Simulation summary

* low-density non-crystalline InGaZnO4 (mass density 4.75 g/cm³), Zn atom (bonded to 4 O; 2.60 Å from the defect) at interstitial H (charge +1; as a hydroxyl; nearest metals Zn at 2.6 Å, Zn at 2.6 Å and In at 3.1 Å): r2SCAN (remark: not checked against measurements; a learned potential made the glass; without the cell's charged background, about 0.2 eV higher per unit of positive charge; with the core hole its sign may differ) Zn 1s binding energy shift in the initial-state approximation, relative to the Zn mean in the pristine film 0.21 eV, initial-state contribution to the Zn 1s binding energy shift, referenced to the same atom with no defect present 0.37 eV